SrPd3Pt2 [P6/mmm] was studied in r²SCAN, where its interband ε2 (3 eV) equals 9.5 and its interband ε2 (5 eV) equals 4.9. Ac2CeCrO6 [#225] was studied in r2SCAN+U, where its interband ε2 (3 eV) equals 0.31 and its interband ε2 (5 eV) equals 1.1. Within r²SCAN, Ga5Ir4Pt [#123] is found to have an interband ε2 (3 eV) of 12 and an interband ε2 (5 eV) of 7.3. Ge4In4Sr3 [#71] was studied in r²SCAN, where its interband ε2 (3 eV) equals 17 and its interband ε2 (5 eV) equals 4.2.